Calculated properties

* CH2C(O)CHC adsorbed on Mo(110): rev-vdW-DF2 (remark: this method missed its lab check) energy of formation from CH<sub>4</sub>(g), H<sub>2</sub>O(g) and H<sub>2</sub>(g) 2.43 eV
* single gas-phase pair of neutral H and Xe atoms, lowest electronic state found, relative to the separate atoms: scalar-relativistic LDA (remark: not checked against measurements) V(r = 0.05 Å) 10035.4 eV, V(r = 0.07 Å) 6262.5 eV, V(r = 0.1 Å) 3634.8 eV, V(r = 0.125 Å) 2519.5 eV, V(r = 0.15 Å) 1846.5 eV, V(r = 0.2 Å) 1108.7 eV
* the gas-phase dissociation InMe(OiPr) → In(OiPr) + CH3: r2SCAN-D4//ωB97X-D3(BJ) (remark: not checked against measurements) dissociation energy at 0 K 0.65 eV
* non-crystalline Al<sub>2</sub>O<sub>3</sub> with 7.2 surface OH groups per square nanometer, reaction C6H4N3* + H2 → benzotriazole + H* at a full inhibitor layer of benzotriazole (bound by benzotriazole + OH* → C6H4N3* + H2O; 3.6 per nm²), 1.11 nm² cell, gas at 10 Pa: transition-state theory on rev-vdW-DF2//r2SCAN+rVV10 (remark: r2SCAN+rVV10 missed its lab check on layers' densities and losses; one patch of a glass that a learned potential made; other bonds change too; the slab has a lower form) log10(k<sub>rev</sub>/s⁻¹) at 250 °C 4.8, k<sub>B</sub> T² d ln k<sub>des</sub>/dT for the gaseous product at 250 °C 1.17 eV, log10[k<sub>des</sub>(product) (s⁻¹)] at 250 °C 6.8, log10 of the fraction of impinging molecules that react at 250 °C -18.4
* gas-phase reaction AlH2(N(CH3)2) → AlH3 + CH3NCH2: PBE0-D3(BJ) (remark: the same calculation in ωB97M-V missed its lab check on main-group barriers; the saddle lies below the separated products) one-step enthalpy of activation, 298 K 154.6 kJ mol⁻¹, one-step entropy of activation (298 K, 1 bar) 7 J/(mol K)
* vacancy-compensated antipolar Pbca-ZrO<sub>2</sub> (6.25 cation% Y, 3.12 cation% Ge, 1.56% of O sites vacant), stress-free, one quasi-random Zr29Y2GeO63 cell: r2SCAN+rVV10 average effective coordination number of Y 6.8, average bond length of Y 2.272 Å, average effective coordination number of Zr 6.6, average bond length of Zr 2.143 Å, average effective coordination number of Ge 5.7, average bond length of Ge 1.921 Å
* CN overlayer on Ru(0001), 1.02 nm² cell: r2SCAN+rVV10//rev-vdW-DF2 Ē_f per adsorbate (θ = 8.8 nm⁻², zero of energy: CH<sub>4</sub>(g), NH<sub>3</sub>(g), H<sub>2</sub>(g)) 2.50 eV, Ē_f per adsorbate (θ = 9.8 nm⁻², zero of energy: CH<sub>4</sub>(g), NH<sub>3</sub>(g), H<sub>2</sub>(g)) 2.69 eV, Ē_f per adsorbate (θ = 13.8 nm⁻², zero of energy: CH<sub>4</sub>(g), NH<sub>3</sub>(g), H<sub>2</sub>(g)) 3.48 eV
* HNMe2 adsorbed on bare hexagonal La2O3(0001), coverage 0.83 per nm², intact: r2SCAN+rVV10 shortest N_ads–La_surf bond distance 2.72 Å
* amorphous InGaZnO4 (cooled at 3 K/ps), O atom (bonded to 1 Ga and 3 Zn at 1.95 to 2.02 Å), defect-free, quenched sample 4: r2SCAN with semicore states (remark: such values missed their lab check; a learned potential made the glass; the sign means little, as η is near 1) ¹⁷O NMR quadrupolar coupling parameter C_Q 2.17 MHz
* clean C54 TiSi<sub>2</sub>(001) surface, Si atom (bonded to 4 Cl) of intact adsorbed SiCl4, coverage 0.64 per nm²: r2SCAN on r2SCAN+rVV10 geometries (remark: the thin slab distorts; the surface is metastable, as it has a lower form; at best metastable, as a reacted form is lower) ground-state q<sub>Bader</sub>(Si) 2.87 e, Bader atomic charge q(Si) in the core-hole final state, hole charge counted 1.79 e, screening electrons gained by the adsorbate with the core hole (Bader count, which overstates charge transfer) 1.18
* amorphous InGaZnO_x (In/Ga/Zn molar ratio 4/1/1), O atom (neighbours In at 2.06 Å (which has 5 O), In at 2.09 Å (5 O), In at 2.11 Å (5 O)), defect-free, quenched sample 1: r²SCAN (remark: not checked against measurements; a learned potential made the glass) initial-state chemical shift of the O 1s binding energy from its mean in the defect-free film -0.46 eV
* amorphous SiO2 with 4.1 OH per nm², inhibitor layer of 3-hexyne (bound by hexyne + H* → C6H11*), 1.45 nm² cell: HSE06-D3(BJ)//r2SCAN+rVV10 (remark: r2SCAN+rVV10 missed its lab check on layers' densities and losses; one patch of a glass that a learned potential made; the slab has a lower form; this layer may not form) saturation uptake per unit area, until sites run out or further molecules gain over 0.7 eV less than the first 3.4 molecules per nm²